Task: estimate the r²SCAN+rVV10 result for Cs3TlAu6S5 (P31m).
Answer: electron effective mass 0.90 electron masses

Q: What does r²SCAN+U give for hexagonal perovskite barium nickel trioxide?
A: The electron effective mass is 2.10 electron masses.

Task: estimate the r²SCAN+rVV10 result for Bi$_{2}$CeK$_{3}$Te$_{6}$ (C2/m, #12).
Answer: electron effective mass 12.00 electron masses

Q: What does r²SCAN+rVV10 give for barium trisulfide (BaS$_{3}$) (P2$_{1}$2$_{1}$2, #18)?
A: The electron effective mass is 0.46 electron masses.